First-principles data

Formula; Space group; Method; Volume from machine-learning force field relaxation without DFT refinement [Å³/atom]; MLFF formation energy at the MLFF-optimized geometry [eV per atom]; Energy above hull after MLIP-only relaxation [meV atom⁻¹]
Ba2Mn2SnAs3; Pm; a learned potential, which relaxed it where DFT didn't; 26.52; -0.799; 56
NaRuO3; Fd-3m; a learned potential, which relaxed it where DFT didn't; 12.63; -1.174; 100
NiPtO6H6; R3; a learned potential, which relaxed it where DFT didn't; 7.53; -1.035; -3
Ge2W5As4Te8; P3m1; a learned potential, which relaxed it where DFT didn't; 23.85; -0.068; 55
NaLuPdO4; P21/m; the learned potential PET-MAD, at its own relaxed structure and not DFT's; 13.82; -1.941; 87
Zr2Pt5In4; P-3m1; a learned potential, which relaxed it where DFT didn't; 19.23; -0.687; 113
Hf2FeRh5B2; P4/mbm; a learned potential, which relaxed it where DFT didn't; 13.14; -0.718; 91
PtZn3Ga; P213; the learned potential PET-MAD, at its own relaxed structure and not DFT's; 14.88; -0.291; 97
K3CO4; P1; the learned potential PET-MAD, at its own relaxed structure and not DFT's; 17.12; -1.710; 31
Ba2RuO5; P4/mmm; the learned potential PET-MAD, at its own relaxed structure and not DFT's; 16.63; -2.085; 36
Sr5Re2O12; C2; a learned potential, which relaxed it where DFT didn't; 15.71; -2.550; 40
Li8Bi2O7; P2; a learned potential, which relaxed it where DFT didn't; 12.24; -1.767; 105
LuBiTeSeS; Pnma; a learned potential, which relaxed it where DFT didn't; 26.32; -1.159; 111
LiCuS; P63/mmc; the learned potential PET-MAD, at its own relaxed structure and not DFT's; 14.67; -0.830; 35
V5O4; I4/m; a learned potential, which relaxed it where DFT didn't; 9.56; -1.811; 117
K2MoS3; P321; a learned potential, which relaxed it where DFT didn't; 26.29; -1.047; 49
K2AgFeI6; P21/c; a learned potential, which relaxed it where DFT didn't; 34.76; -0.829; 44
Cs2Sb4O7; C2; the learned potential PET-MAD, at its own relaxed structure and not DFT's; 23.03; -1.465; 66
LaMn6GaGe5; R3m; a learned potential, which relaxed it where DFT didn't; 15.93; -0.211; 109
NaLiBeO2; Pbcm; a learned potential, which relaxed it where DFT didn't; 8.78; -2.301; 43
FeTiSiO5; C2/c; a learned potential, which relaxed it where DFT didn't; 11.19; -2.785; 24
Mn2Rh4PtAlB2; P4/mbm; a learned potential, which relaxed it where DFT didn't; 12.53; -0.583; 28
MnOF2; I4122; a learned potential, which relaxed it where DFT didn't; 16.51; -2.088; 179
CaNi4Si4; I4/m; a learned potential, which relaxed it where DFT didn't; 14.54; -0.496; 58
Li2CrPO4F2; P21; a learned potential, which relaxed it where DFT didn't; 10.72; -2.622; 162
YIrH6; R-3m; a learned potential, which relaxed it where DFT didn't; 8.13; -0.462; -38
HfMnAs; P4/nmm; a learned potential, which relaxed it where DFT didn't; 15.73; -0.782; 17
IrBe2Si; Fm-3m; a learned potential, which relaxed it where DFT didn't; 10.46; -0.087; 407
TlBa2BrO3; I4mm; a learned potential, which relaxed it where DFT didn't; 22.36; -2.108; 89
Cr5SBr8; C2/m; a learned potential, which relaxed it where DFT didn't; 25.17; -0.909; 41
Zr2Be2S; P-6m2; a learned potential, which relaxed it where DFT didn't; 14.98; -0.891; -15
Na3WN3; Cmcm; the learned potential PET-MAD, at its own relaxed structure and not DFT's; 15.67; -0.600; 11